Calculated properties

compound, system, functional, remark, electron barrier shift ΔΦe at the upper interface (nonstoichiometric minus stoichiometric) [eV]
a shorted capacitor of polar (Pca21) Hf0.5Zr0.5O2 (001) between W(110) electrodes, "8 cation planes thick, ordered alloy, bcc W strained to fit the film, abrupt single-domain model, polarization counted from cubic fluorite, with 1/6 O removed for each outermost cation at its top interface, polarized toward the top interface", RPBE on r2SCAN+rVV10 geometries, not checked against measurements, -0.14
metal-ferroelectric-metal stack of (001)-oriented P4mm PbTiO3 and Pt(001) electrodes at zero bias, "17 cation planes thick, ending in TiO2, fcc Pt strained to fit the film, abrupt single-domain model, with Nb in place of all the outermost cations at its top interface, polarized toward the top interface", RPBE on r2SCAN+rVV10 geometries, not checked against measurements, 0.40